Simulation summary

With PBEsol, we obtain for LaCuAl [P-62m] a computed bandgap energy of 0.00 eV.
Calculations on LiAgB2Se4 [I-4] with r2SCAN yield a hole eff. mass (directional harmonic avg.) of 0.915 mₑ.
Calculations on TiSi [Cmcm] with LDA yield a mean density of states in a window of roughly ±0.2 eV centred on E_F of 0.364 states/eV per atom and an average band velocity magnitude at E_F of 3.443 10⁵ m/s.
Calculations on YAt3 [Cmcm] with HSE06+D3(BJ) yield a computed bandgap energy of 1.86 eV.
Calculations on MoCo [P4/mmm] with PBEsol yield a mean density of states in a window of roughly ±0.2 eV centred on E_F of 0.624 states/eV per atom and an average band velocity magnitude at E_F of 5.407 10⁵ m/s.
Calculations on Ta2Ru [I4/mmm] with PET-OMAD-S (machine-learned potential) yield a bulk modulus K of 230 GPa.
With PBEsol+D3, we obtain for SrGaH5 [F-43m] a cell volume per atom of 10.0 Å³ per atom.
With r2SCAN, we obtain for KMgRhCl6 [P312] (on the lattice of RbMgRhCl6) an ε_s of 5.9.
With LDA, we obtain for Pb2CaAsBr2Cl [P4/mmm] (remark: without LO-TO splitting) a highest Γ-point phonon frequency of 174 cm-1.
Calculations on Hg4ZnSe2Te3 [R3m] (-2% biaxial strain in the (11-20) plane) with GAM yield a strain energy E_s of 4.793 meV per atom and a mean in-plane stress σ_∥ (positive = tensile) of -1.060 GPa.
Calculations on SnSi4Ge2C [Pm] with optPBE-vdW yield a mean density of states in a window of roughly ±0.2 eV centred on E_F of 0.124 states/eV per atom.
Calculations on MgBeSbH [P3m1] with PBEsol (remark: without LO-TO splitting) yield a highest Γ-point phonon frequency of 1619 cm-1.
With LDA, we obtain for In2SeI4 [I4/mmm] a cell volume per atom of 36.0 Å³ per atom.
Calculations on V2Se2BrCl [Pm] with rVV10 yield a cell volume per atom of 22.7 Å³ per atom.
With PBEsol, we obtain for BaPdBiO6 [P312] a formation enthalpy of -1.15 eV per atom.
Calculations on BaO3 [Aea2] with LDA yield a formation enthalpy of -1.68 eV per atom.